First-principles data

| Compound | Symmetry | System | expt. | Theory | Remark | Result |
|---|---|---|---|---|---|---|
| (111)-oriented Ti surface | Fm-3m | 4.7 Å thick | - | DFT (PBE) | - | mean NN distance 2.662 Å; film thickness (nucleus to nucleus) 2.066 Å; shortest interatomic distance 2.662 Å |
| sphalerite (SZn) | - | - | - | DFT (PBE) | - | maximum phonon frequency at Γ (simulation cell) 309.3 1/cm |
| Br<sub>2</sub>CdCsI | P4/mmm | - | - | DFT-LDA | - | maximum phonon frequency at Γ (simulation cell) 172.0 1/cm |
| In<sub>2</sub>Sb<sub>2</sub>Se<sub>3</sub>Te<sub>3</sub> | - | 2D form | - | DFT (PBE) | - | ΔE<sub>mix</sub> vs. isostructural 2D InSbTe<sub>3</sub> and 2D InSbSe<sub>3</sub> 17.69 meV per atom |
| (001)-oriented MnP-type IrSi surface | - | 12.5 Å thick | - | DFT (PBE) | doubtful: it includes the strain energy of another functional's geometry | E<sub>surf</sub> 2.19 J m-2 |
| Al<sub>3</sub>MgSi<sub>8</sub> | R-3m | - | - | r2SCAN meta-GGA | - | atomic volume 17.8 A^3/atom |
| (110)-oriented CNNbZr surface | P4/mmm | 6.7 Å thick | - | r2SCAN meta-GGA | doubtful: it includes the strain energy of another functional's geometry | E<sub>surf</sub> 1.51 J m-2 |
| pyrite CuS<sub>2</sub> | - | O<sub>i</sub><sup>0</sup> center, simulation box of 24 atoms | - | DFT (PBE) | - | maximum change in position of a host atom 0.475 Å |
| (100)-oriented Al<sub>2</sub>Ba<sub>3</sub>Si<sub>2</sub> surface | Immm | 8.5 Å thick | - | MACE-MPA-0 (machine-learned potential) | - | E<sub>surf</sub> 0.62 J m-2 |
| ZrHg3 | Pm-3m | Cu substituting for Zr, 1 in 8 | - | DFT (PBEsol) | - | a-axis length 4.357 Å; mean distance between the dopant and its 12 nearest neighbours 3.050 Å; ΔV/V (per-atom volumes) -0.829 % |
| MoS<sub>3</sub>SeW | Cm | Fe<sub>Mo</sub> center (next to 5 S and 1 Se), on 1 of 4 sublattice sites | - | rev-vdW-DF2 | - | substitution energy 2.71 eV |
| GaBSb2 | P3m1 | - | - | DFT (PBE) | - | density of states N(E) averaged over approximately E<sub>F</sub> ± 0.2 eV 0.092 states/eV per atom |
| (100)-oriented Ge<sub>2</sub>NiZr surface | Pmn2<sub>1</sub> | 3.9 Å thick | - | r2SCAN meta-GGA | doubtful | density of states N(E) averaged over approximately E<sub>F</sub> ± 0.2 eV 0.375 states/eV per atom |
| (100)-oriented CNTi<sub>4</sub> surface | I-4m2 | 4.2 Å thick | - | vdW-DF-cx | - | density of states N(E) averaged over approximately E<sub>F</sub> ± 0.2 eV 0.785 states/eV per atom |
| rhombohedral S<sub>2</sub>W | - | 2D form, 3L | - | DFT (PBE) | doubtful | electron affinity 3.89 eV |
| (100)-oriented Al<sub>2</sub>As<sub>2</sub>InP surface | Imm2 | 6.1 Å thick | - | DFT (PBE) | - | electron affinity 4.84 eV |
| (100)-oriented C<sub>5</sub>Hf<sub>4</sub>Zr surface | C2/m | 14.1 Å thick | - | DFT (PBEsol) | - | calculated band gap 0.00 eV |
| (10-11)-oriented Cu<sub>4</sub>Pt surface | R-3m | 6.8 Å thick | - | DFT (PBEsol) | doubtful: the k-mesh, or the interpolation on it, may be too coarse | density of states N(E) averaged over approximately E<sub>F</sub> ± 0.2 eV 0.418 states/eV per atom |
| MoN<sub>2</sub> | P6<sub>3</sub>/mmc | vanadium on the Mo site, on 1 of 8 sublattice sites | - | DFT (PBEsol) | - | calculated max. energy gap near E<sub>F</sub> 0.837 eV; calculated highest occupied to lowest unoccupied eigenvalue gap 0.000 eV |
| LaAlO3 | Imma | Zn substituting for Al, 12.5% Zn | undoped LaAlO3 (amorphous): band gap 5.6 eV | HSEsol | - | calculated max. energy gap near E<sub>F</sub> 4.666 eV; calculated highest occupied to lowest unoccupied eigenvalue gap 0.000 eV; M<sub>tot</sub> per cell 0.999 μ_B; maximum site-projected spin moment 0.088 μ_B |
| Rb2NaCoF6 | Fm-3m | (110) surface, 6.1 Å film | - | DFT (PBE) | - | net spin moment 0.40 μB per atom |
| FePt3 | Pmmm | - | FePt3 (Cu3Au type, Pm-3m): ordered moment 3.3 μB (for Fe, atomically ordered, neutron diffraction) | r2SCAN meta-GGA | - | density of states N(E) averaged over approximately E<sub>F</sub> ± 0.4 eV 0.816 states/eV per atom; spin polarization ratio near the Fermi energy -18.29 %; maximum site-projected spin moment 3.450 μ_B |
| In<sub>12</sub>SeTe<sub>15</sub> | R3m | - | - | DFT-LDA | - | density of states N(E) averaged over approximately E<sub>F</sub> ± 0.4 eV 0.272 states/eV per atom |
| (110)-oriented thortveitite-type In<sub>2</sub>O<sub>7</sub>Si<sub>2</sub> surface | - | 5.1 Å thick | - | PBE+D3(BJ) | - | calculated minimum direct band gap 1.970 eV |